Computed values

low-density amorphous InGaZnO<sub>4</sub> (4.75 g/cm³), O atom (bonded to 1 Ga and 2 Zn; 2.95 Å from the defect) at interstitial H (charge +1; as a hydroxyl; nearest metals Ga at 2.4 Å, Ga at 2.6 Å, Zn at 2.7 Å, Zn at 2.9 Å and In at 3.2 Å) by LAK on r²SCAN geometries (remark: such values missed their lab check; a learned potential made the glass) => quadrupole coupling C_Q of ¹⁷O 4.97 MHz